Task: estimate the r2SCAN result for AlRh<sub>2</sub>Sc<sub>8</sub> [Imm2].
Answer: Sc 3d orbital occupancy per atom 1.8, occupied Sc 3d band center relative to the Fermi level -1.60 eV, Rh 4d orbital occupancy per atom 8.4, occupied Rh 4d band center relative to the Fermi level -2.97 eV, Al 3p orbital occupancy per atom 2.9 and occupied Al 3p band center relative to the Fermi level -2.16 eV

Task: estimate the r2SCAN result for Pt<sub>4</sub>Sc<sub>2</sub>SiSn [Amm2].
Answer: Sc 3d orbital occupancy per atom 1.8, occupied Sc 3d band center relative to the Fermi level -2.75 eV, Pt 5d orbital occupancy per atom 9.0, occupied Pt 5d band center relative to the Fermi level -3.86 eV, Sn 5s orbital occupancy per atom 1.4 and occupied Sn 5s band center relative to the Fermi level -8.57 eV

Q: What does r2SCAN give for SrAu2ZnGe [Imm2]?
A: The Au 5d orbital occupancy per atom is 9.7, the occupied Au 5d band center relative to the Fermi level is -4.79 eV, the Zn 3d orbital occupancy per atom is 10, the occupied Zn 3d band center relative to the Fermi level is -7.44 eV, the Ge 4s orbital occupancy per atom is 1.7 and the occupied Ge 4s band center relative to the Fermi level is -8.75 eV.

Task: estimate the r2SCAN result for Ga<sub>2</sub>LaMg<sub>3</sub> [C2/m].
Answer: Ga 4p orbital occupancy per atom 3.1 and occupied Ga 4p band center relative to the Fermi level -1.97 eV

Task: estimate the r2SCAN result for Au<sub>5</sub>SbSn<sub>4</sub> [R-3m].
Answer: Au 5d orbital occupancy per atom 9.6, occupied Au 5d band center relative to the Fermi level -4.88 eV, Sn 5s orbital occupancy per atom 1.7, occupied Sn 5s band center relative to the Fermi level -7.00 eV, Sn 5p orbital occupancy per atom 2.5 and occupied Sn 5p band center relative to the Fermi level -3.46 eV

Q: What does r2SCAN give for Ga<sub>2</sub>NiRhY [P4/nmm]?
A: The Ga 4s orbital occupancy per atom is 1.2, the occupied Ga 4s band center relative to the Fermi level is -6.85 eV, the Ga 4p orbital occupancy per atom is 2.3 and the occupied Ga 4p band center relative to the Fermi level is -2.98 eV.

Q: What does r2SCAN give for InMn<sub>5</sub>Ti<sub>6</sub> [Immm]?
A: The In 5p orbital occupancy per atom is 2.9 and the occupied In 5p band center relative to the Fermi level is -2.68 eV.

Task: estimate the r2SCAN result for Sc3Ni3Al [Cmcm].
Answer: Sc 3d orbital occupancy per atom 1.9, occupied Sc 3d band center relative to the Fermi level -2.04 eV, Ni 3d orbital occupancy per atom 8.9, occupied Ni 3d band center relative to the Fermi level -2.33 eV, Al 3p orbital occupancy per atom 2.7 and occupied Al 3p band center relative to the Fermi level -2.99 eV

Task: estimate the r2SCAN result for CsNaCeF6 [P-31c].
Answer: Cs 5p orbital occupancy per atom 6.0, cesium 5p band centre (filled states only, valence band top at zero) -3.81 eV, Ce 5d orbital occupancy per atom 1.2, cerium 5d band centre (filled states only, valence band top at zero) -1.62 eV, Ce 4f orbital occupancy per atom 0.8 and cerium 4f band centre (filled states only, valence band top at zero) -0.65 eV

Task: estimate the r2SCAN+rVV10 result for Ba<sub>2</sub>NpRb<sub>3</sub>S<sub>6</sub> [C2/m].
Answer: Rb 4p orbital occupancy per atom 6.0, rubidium 4p band centre (filled states only, valence band top at zero) -10.54 eV, Ba 5p orbital occupancy per atom 6.0, barium 5p band centre (filled states only, valence band top at zero) -12.06 eV, Np 6d orbital occupancy per atom 2.6 and Np 5f orbital occupancy per atom 3.8

Q: What does r2SCAN give for Au<sub>2</sub>BiNa<sub>4</sub>P [Amm2]?
A: The Au 5d orbital occupancy per atom is 9.7, the gold 5d band centre (filled states only, valence band top at zero) is -4.15 eV, the Bi 6s orbital occupancy per atom is 1.8, the bismuth 6s band centre (filled states only, valence band top at zero) is -10.53 eV, the Bi 6p orbital occupancy per atom is 4.4 and the bismuth 6p band centre (filled states only, valence band top at zero) is -1.61 eV.

Q: What does r2SCAN give for CsF<sub>6</sub>GeNa [Pbcm]?
A: The Cs 5p orbital occupancy per atom is 6.0, the cesium 5p band centre (filled states only, valence band top at zero) is -4.01 eV, the Ge 4s orbital occupancy per atom is 0.5, the germanium 4s band centre (filled states only, valence band top at zero) is -6.31 eV, the Ge 4p orbital occupancy per atom is 0.7 and the germanium 4p band centre (filled states only, valence band top at zero) is -3.50 eV.